Computed values

PBEsol predicts that tetragonal BaMn2PSb [I4mm] (spin-polarized, FM) has a magnetization M of 0.68 Bohr magnetons per atom.
r2SCAN gives monoclinic Co3PdNi4 [C2/m] (+1% (100) biaxial strain) a magnetization M of 1.10 Bohr magnetons per atom.